rev-vdW-DF2 gives SiH3CH3 adsorbed on Si-terminated IrSi(011) (axes b < a < c) precovered with 4.4 PF3 per nm² (1.57 nm² cell) a d_C–H of the adsorbed species of 1.10 Å, a d_C–Si of the adsorbed species of 1.88 Å and a d_Si–H of the adsorbed species of 1.49 Å.
rev-vdW-DF2 predicts that the SiH3CH3 adsorbate on the silicon-terminated (110) face of Mo3Si already covered by 17.7 additional silicon atoms per square nanometer (1.35 nm² cell) (remark: the search may have missed a lower arrangement of the layer) has a d_C–H of the adsorbed species of 1.10 Å, a d_C–Si of the adsorbed species of 1.88 Å and a d_Si–H of the adsorbed species of 1.50 Å.